Ba$_2$GaTaO$_6$(10-11) surface (P-3m1) was studied in DFT (r2SCAN) (remark: may be polar), where its surface energy per unit area equals 1.29 J/m².
Within derived from HSE06, and from the study of self-trapping (r²SCAN, with the carrier's self-interaction removed), with any spin-orbit correction, KLiGe2O5 (P21/c) is found to have a calculated E$_g$ (incl. any SOC shift) − STH level depth of 2.65 eV.